an added oxygen atom in amorphous Ru₅₀Ti₅₀ (in one cell, at the most stable site, with nearby atoms Ti 1.92, Ti 1.98, Ti 2.06, Ti 2.09 Å away) was studied in r2SCAN meta-GGA (remark: a learned potential made the glass), where its Bader charge QB of oxygen equals -1.31 e, its estimated oxygen partial volume v_O equals 5.5 Å³ and its largest displacement of any host atom (here Ru) equals 1.32 angstrom.

Within r2SCAN on r2SCAN+rVV10 geometries, a surface O atom (bonded to Si, and to Al of the adsorbate; 0.1 Å below the adsorbate-free surface's top heavy atom) beside reacted Al(NMe2)3 (turned into C6H19AlN3 (with H from the slab, on O)) on OH/H-terminated Si(100)-(2×1) (one of each per dimer, all OH on the same side of the dimer row) (coverage 0.85 per nm²) (remark: the surface is metastable, as it has a lower form; other products may be lower) is found to have a ground-state partial charge on O from Bader analysis of -1.64 e and a Bader charge on O in the core-hole state, including the charge of the hole of -0.95 e.

A surface O atom (bonded to O and 3 La; 1.5 Å below the adsorbate-free surface's top heavy atom) beside reacted XeF2 (split into Xe (on La) and 2 × F (on La)) on clean h-La₂O₃(0001) surface (coverage 0.83 per nm²) was studied in r2SCAN on r2SCAN+rVV10 geometries (remark: other products may be lower; a little less sure, as it converged slowly), where its Bader charge on O in the core-hole state, including the charge of the hole equals -0.45 e.

An O atom (in a molecule with no bond to the surface; bonded to C and Hf; O-C 1.39 Å, O-Hf 1.90 Å) of intact adsorbed Hf(OMe)4 on Ru(0001), with a full layer of H in fcc hollows (coverage 0.99 per nm²) was studied in r2SCAN on r2SCAN+rVV10 geometries (remark: the hole is probably overscreened in this small cell), where its Bader charge on O in the core-hole state, including the charge of the hole equals -0.70 e and its ΔN_Bader of the adsorbate (core-hole state minus ground state, overestimates charge transfer) equals 0.40.

A surface O atom (bonded to 3 Ti, and to Hf of the adsorbate; 1.2 Å below the adsorbate-free surface's top heavy atom) beside reacted Hf(NMe2)4 (split into C6H18HfN3 (on O and Ti) and C2H6N (on Ti)) on pristine rutile TiO₂(110) (coverage 0.87 per nm²) was studied in r2SCAN on r2SCAN+rVV10 geometries (remark: other products may be lower), where its ground-state partial charge on O from Bader analysis equals -1.26 e and its Bader charge on O in the core-hole state, including the charge of the hole equals -0.81 e.

Within r2SCAN meta-GGA, a Cl-on-O substitution adjacent to an Al-on-Zr substitution in baddeleyite (ZrO₂) (charge 0, on the O site with 3 Zr at 2.05 to 2.16 Å) is found to have an O Bader charge averaged over 2 atoms located 2.1 Å from the center of the defect of -1.39 e, a QTAIM charge of a single O atom 2.3 Å away from the defect centre of -1.44 e, a QTAIM charge of a single O atom 2.4 Å away from the defect centre of -1.44 e, a QTAIM charge of a single O atom 2.7 Å away from the defect centre of -1.29 e, a QTAIM charge of a single O atom 3.0 Å away from the defect centre of -1.45 e and a QTAIM charge of a single Zr atom 3.2 Å away from the defect centre of 2.65 e.

Within r2SCAN on r2SCAN+rVV10 geometries, a surface O atom (bonded to Ga, and to Mo of the adsorbate; 0.6 Å below the adsorbate-free surface's top heavy atom) beside the adsorbed product of the step O-MoF5* + H2O → O-MoF4(OH)* + HF (earlier: MoF6 binds at O-H and loses F as HF) on amorphous InGaZnO₄ with a surface OH density of 6.9 nm⁻² (coverage 0.86 per nm²) (remark: one small patch, and a learned potential made the glass; the surface is metastable, as it has a lower form; the product may have lower forms) is found to have a ground-state partial charge on O from Bader analysis of -0.98 e.

An O atom (bonded to H and C, and to Al of the surface) of intact adsorbed acetic acid on bare α-Al2O3(1-102) (coverage 0.82 per nm²) was studied in r2SCAN on r2SCAN+rVV10 geometries (remark: at best metastable, as a reacted form is lower), where its ground-state partial charge on O from Bader analysis equals -1.23 e, its Bader charge on O in the core-hole state, including the charge of the hole equals -0.94 e and its ΔN_Bader of the adsorbate (core-hole state minus ground state, overestimates charge transfer) equals 0.23.

Within r2SCAN meta-GGA, Ga on Ge's site next to interstitial H in rutile GeO2 [P42/mnm] (charge 0, atom: O with 1 H at 0.99 Å, 2 Ge at 1.98 to 2.01 Å and 1 Ga at 2.06 Å, 1.0 Å from the defect) is found to have a ground-state q_Bader(O) of -1.30 e and a Δq_Bader(O) relative to the pristine bulk of -0.01 e.

A Ta-on-Hf substitution adjacent to a La-on-Zr substitution in ordered Hf₀.₅Zr₀.₅O₂ [Pc, No. 7] (polar orthorhombic phase, Hf and Zr in alternate (001) planes, charge 0) was studied in r2SCAN meta-GGA, where its QTAIM charge of a single O atom 0.9 Å away from the defect centre equals -1.26 e, its QTAIM charge of a single O atom 2.1 Å away from the defect centre equals -1.26 e, its QTAIM charge of a single O atom 2.2 Å away from the defect centre equals -1.30 e, its QTAIM charge of a single O atom 2.6 Å away from the defect centre equals -1.31 e, its QTAIM charge of a single O atom 2.7 Å away from the defect centre equals -1.30 e and its QTAIM charge of a single O atom 2.9 Å away from the defect centre equals -1.33 e.

A missing O atom adjacent to a Zr-on-Sc substitution in cubic Sc₂O₃ (charge +1, on the Sc site with 6 O at 2.08 to 2.16 Å) was studied in r2SCAN meta-GGA, where its QTAIM charge of a single O atom 3.2 Å away from the defect centre equals -1.40 e, its QTAIM charge of a single O atom 3.3 Å away from the defect centre equals -1.40 e, its QTAIM charge of a single Sc atom 3.3 Å away from the defect centre equals 2.07 e, its QTAIM charge of a single O atom 3.5 Å away from the defect centre equals -1.39 e, its QTAIM charge of a single Sc atom 3.6 Å away from the defect centre equals 2.07 e and its QTAIM charge of a single Sc atom 3.7 Å away from the defect centre equals 2.08 e.

An O atom (in C3H7AlO; bonded to C and Al, and to Hf of the surface) of the adsorbed product of the step O-H* + O-AlMe(OiPr)* → (O)2Al(OiPr)* + CH4 (earlier: AlMe2(OiPr) monomer binds at O-H and loses Me as CH4) on hydroxylated monoclinic HfO2(-111), with 2.3 terminal OH and 2.3 bridging OH per nm² (coverage 0.76 per nm²) was studied in r2SCAN on r2SCAN+rVV10 geometries (remark: the product may have lower forms), where its ground-state partial charge on O from Bader analysis equals -1.37 e, its Bader charge on O in the core-hole state, including the charge of the hole equals -0.80 e and its ΔN_Bader of the adsorbate (core-hole state minus ground state, overestimates charge transfer) equals 0.20.

A Mg-on-Ti substitution adjacent to an Al-on-Ti substitution in tetragonal SrTiO₃ [I4/mcm, No. 140] (charge -1, atom: O with 1 O at 1.54 Å, 1 Al at 1.87 Å and 2 Sr at 2.45 to 2.46 Å, 1.9 Å from the defect) was studied in r2SCAN meta-GGA, where its ground-state q_Bader(O) equals -0.84 e and its Δq_Bader(O) relative to the pristine bulk equals 0.47 e.

A Si-on-Y substitution adjacent to a Ge-on-Y substitution in cubic Y₂O₃ [Ia3̄, No. 206] (charge -2, on the Y site with 6 O at 2.25 to 2.33 Å, atom: O with 1 Si at 1.65 Å and 2 Y at 2.41 Å, 1.7 Å from the defect) was studied in r2SCAN meta-GGA, where its ground-state q_Bader(O) equals -1.57 e and its Δq_Bader(O) relative to the pristine bulk equals -0.10 e.

A Na-on-Mg substitution adjacent to a F-on-O substitution in Mg1 O1 (charge 0, atom: O with 5 Mg at 2.00 to 2.09 Å and 1 Na at 2.19 Å, 2.2 Å from the defect) was studied in r2SCAN meta-GGA, where its ground-state q_Bader(O) equals -1.65 e and its Δq_Bader(O) relative to the pristine bulk equals 0.02 e.

A surface O atom (bonded to Zn, and to Si of the adsorbate; accepting an H bond from O; 0.6 Å above the adsorbate-free surface's top heavy atom) beside reacted SiH4 (split into SiH3 (on O) and H (on Zn)) on hydroxylated wurtzite ZnO(0001) (5.6 bridging OH/nm²) (coverage 0.92 per nm²) was studied in r2SCAN on r2SCAN+rVV10 geometries (remark: the slab has an unscreened polarization field; other products may be lower), where its ground-state partial charge on O from Bader analysis equals -1.50 e and its Bader charge on O in the core-hole state, including the charge of the hole equals -0.87 e.

A surface O atom (bonded to 3 Ir, and to Al of the adsorbate; 0.1 Å above the adsorbate-free surface's top heavy atom) beside intact adsorbed Al(NMe2)3 on Ir(111)-(2×2) with 0.25 ML of O in fcc sites (coverage 0.98 per nm²) was studied in r2SCAN on r2SCAN+rVV10 geometries, where its ground-state partial charge on O from Bader analysis equals -1.17 e and its Bader charge on O in the core-hole state, including the charge of the hole equals -0.81 e.

Within r2SCAN on r2SCAN+rVV10 geometries, an O atom (bonded to H and C, and to Al of the surface) of intact adsorbed hexafluoroacetylacetone (enol) on bare Al(111) (coverage 0.91 per nm²) is found to have a ground-state partial charge on O from Bader analysis of -1.27 e, a Bader charge on O in the core-hole state, including the charge of the hole of -0.85 e and a ΔN_Bader of the adsorbate (core-hole state minus ground state, overestimates charge transfer) of 0.49.

A vacancy of N in Si2N2O [Cmc21] (charge +3) was studied in r2SCAN meta-GGA (remark: metastable, as the same atoms form a lower defect; a lower, rearranged state exists), where its QTAIM charge of a single O atom 4.6 Å away from the defect centre equals -1.66 e.

Within r2SCAN meta-GGA, H in an interstitial position adjacent to a Mg-on-Al substitution in rhombohedral LaAlO₃ (charge -2, atom: O with 1 Al at 1.83 Å, 1 Mg at 2.06 Å and 4 La at 2.30 to 3.13 Å, 2.0 Å from the defect) is found to have a ground-state q_Bader(O) of -1.47 e and a Δq_Bader(O) relative to the pristine bulk of 0.08 e.

A surface O atom (bonded to H and Si, and to Ga of the adsorbate; donating an H bond to O; 0.1 Å below the adsorbate-free surface's top heavy atom) beside the adsorbed product of the step O-GaEt2* + NH3 → O-GaEt(NH2)* + C2H6 (earlier: GaEt3 binds at O-H and loses Et as C2H6) on (101) surface of α-cristobalite SiO₂ with a single-silanol density of 4.9 nm⁻² (coverage 0.61 per nm²) was studied in r2SCAN on r2SCAN+rVV10 geometries (remark: the product may have lower forms), where its ground-state partial charge on O from Bader analysis equals -1.47 e and its Bader charge on O in the core-hole state, including the charge of the hole equals -0.94 e.

Within r2SCAN on r2SCAN+rVV10 geometries, an O atom (in CH4GaO; bonded to H and Ga; accepting an H bond from O, donating an H bond to O) of the adsorbed product of the step O-GaMe2* + H2O → O-GaMe(OH)* + CH4 (earlier: GaMe3 binds at O-H and loses Me as CH4) on hydroxylated rutile SnO₂(110) with 4.7 terminal and 4.7 bridging OH per nm² (coverage 0.78 per nm²) (remark: the product may have lower forms) is found to have a ground-state partial charge on O from Bader analysis of -1.32 e, a Bader charge on O in the core-hole state, including the charge of the hole of -0.80 e and a ΔN_Bader of the adsorbate (core-hole state minus ground state, overestimates charge transfer) of 0.26.

Within r2SCAN on r2SCAN+rVV10 geometries, an O atom (bonded to H and C) of intact adsorbed HCOOH on bare In₀.₅Ga₀.₅As (110) substrate (coverage 0.69 per nm²) (remark: the alloy is an ordered stand-in; less sure, as electrons probably drifted into a level that the hole pulls down) is found to have a Bader charge on O in the core-hole state, including the charge of the hole of -0.78 e and a ΔN_Bader of the adsorbate (core-hole state minus ground state, overestimates charge transfer) of 0.44.

Within r2SCAN on r2SCAN+rVV10 geometries, a surface O atom (bonded to H and Ga, and to Al of the adsorbate; 0.2 Å below the adsorbate-free surface's top heavy atom; one of 2 alike) beside the adsorbed product of the step O-H* + AlMe2(OiPr) → O-AlMe(OiPr)* + CH4 on OH-terminated β-Ga₂O₃(010) with 5.8 terminal and 5.8 bridging hydroxyls per nm² (coverage 0.73 per nm²) (remark: the product may have lower forms) is found to have a ground-state partial charge on O from Bader analysis of -1.34 e, a Bader charge on O in the core-hole state, including the charge of the hole of -0.89 e and a range of initial-state O 1s core-level shifts among like atoms (max − min) of 0.25 eV.

An O atom (bonded to 2 Si at 1.59 to 1.66 Å with an angle of 166°; 2.2 Å from the defect's centre; 4.0 Å into the amorphous SiO2 from the electrode's outer plane) at an O vacancy (2.0 Å into the amorphous SiO2 from the electrode's outer plane) in a stack of amorphous layers of HfO₂ and SiO₂ between TiN(001) contacts with 1.7 × 10¹⁴ cm⁻² of additional oxygen was studied in r2SCAN meta-GGA (remark: one small model of the interface; the stack has a lower, rebuilt form), where its Bader partial charge q of oxygen (ground state) equals -1.69 e and its electron accumulation on the atom upon its core ionization, counted over bands within approx. 1 eV of the Fermi level equals 0.00.

Within r2SCAN meta-GGA, an O atom (bonded to 1 Ti at 1.87 Å and 2 Hf at 2.07 to 2.27 Å; 2.0 Å from the defect's centre; 2.1 Å into the monoclinic HfO2(010) from the electrode's outer plane) at a Ti vacancy (in the electrode's outer plane) in a stack of MIM structure with a monoclinic HfO₂(010) dielectric, TiN(001) electrodes and 3.7 × 10¹⁴ cm⁻² of excess O (remark: one small model of the interface; includes a wider rearrangement of the stack; atoms move off their sites) is found to have a Bader partial charge q of oxygen (ground state) of -1.32 e and an electron accumulation on the atom upon its core ionization, counted over bands within approx. 1 eV of the Fermi level of 0.00.

A surface O atom (bonded to Ga, and to W of the adsorbate; 0.1 Å below the adsorbate-free surface's top heavy atom) beside the adsorbed product of the step O-H* + WF6 → O-WF5* + HF on GaAs(110), with one OH on each top Ga and one H on each top As (coverage 0.74 per nm²) was studied in r2SCAN on r2SCAN+rVV10 geometries (remark: the surface is metastable, as it has a lower form; the product may have lower forms; less sure, as electrons probably drifted into a level that the hole pulls down), where its Bader charge on O in the core-hole state, including the charge of the hole equals -0.69 e.

Within r2SCAN on r2SCAN+rVV10 geometries, an O atom (in O2; bonded to O, and to Si of the surface) of reacted O2 (split into O (on N) and O (on Si)) on amorphous Si₃N₄ terminated with 4.3 F and 4.3 NH per nm² (coverage 0.86 per nm²) (remark: one small patch, and a learned potential made the glass; the surface is metastable, as it has a lower form; other products may be lower) is found to have a ground-state partial charge on O from Bader analysis of -0.94 e.

Within r2SCAN on r2SCAN+rVV10 geometries, an O atom (bonded to H and O, and to Ga of the surface) of intact adsorbed H2O2 on bare GaN (101̄0) substrate (coverage 1.01 per nm²) (remark: at best metastable, as a reacted form is lower) is found to have a ground-state partial charge on O from Bader analysis of -0.74 e.

An O atom (in C5H7O2; bonded to C, and to In of the surface; one of 2 alike) of reacted acetylacetone (enol) (split into C5H7O2 (on In) and H (on O)) on hydroxylated (111) surface of bixbyite-type In₂O₃ with a bridging OH coverage of 3.4 nm⁻² (coverage 0.56 per nm²) was studied in r2SCAN on r2SCAN+rVV10 geometries (remark: other products may be lower), where its ground-state partial charge on O from Bader analysis equals -1.25 e, its Bader charge on O in the core-hole state, including the charge of the hole equals -0.75 e, its ΔN_Bader of the adsorbate (core-hole state minus ground state, overestimates charge transfer) equals 0.20 and its range of initial-state O 1s core-level shifts among like atoms (max − min) equals 0.07 eV.

A surface O atom (bonded to H and Ge, and to In of the adsorbate; 1.1 Å below the adsorbate-free surface's top heavy atom) beside reacted InMe3 (split into C2H6In (on O) and CH3 (on Ge)) on OH/H-terminated Ge(100)-(2×1) (one of each per dimer, all OH on the same side of the dimer row) (coverage 0.78 per nm²) was studied in r2SCAN on r2SCAN+rVV10 geometries (remark: other products may be lower), where its ground-state partial charge on O from Bader analysis equals -1.29 e and its Bader charge on O in the core-hole state, including the charge of the hole equals -0.84 e.

Within r2SCAN meta-GGA, an O atom (bonded to 2 Hf at 2.08 to 2.12 Å, 1 Zr at 2.40 Å and 1 La at 2.44 Å; bonded to the added La; 4.1 Å into the orthorhombic Hf0.5Zr0.5O2 from the electrode's outer plane that the polarization points towards) at La on Zr's site (2.5 Å into the orthorhombic Hf0.5Zr0.5O2 from the electrode's outer plane that the polarization points towards) in a stack of TiN(111)/o-Hf₀.₅Zr₀.₅O₂/TiN(111) capacitor (remark: one small model of the interface; the stack's own moments are left out) is found to have a Bader partial charge q of oxygen (ground state) of -1.38 e.